Computed values

gas-phase dissociative ionization e⁻ + Hf(NiPr2)(OMe)3 → Hf(NiPr2)(OMe)2⁺ (rearranged) + OCH3 + 2 e⁻; PBE0-D3(BJ)//ωB97X-D3(BJ) (remark: not checked against measurements); thermochemical threshold energy at 0 K: 10.19 eV
gas-phase dissociative ionization e⁻ + ScCp2(SH) → ScCp(SH) + Cp⁺ + 2 e⁻; r²SCAN-D4//ωB97X-D3(BJ) (remark: not checked against measurements); thermochemical threshold energy at 0 K: 12.45 eV